Simulation summary

DFT-HSE06 gives Zn2CrO4 in C2/c (remark: doubtful: two programs disagree under PBEsol) a mean distance from the Cr site to its 4 nearest neighbours of 1.770 Å.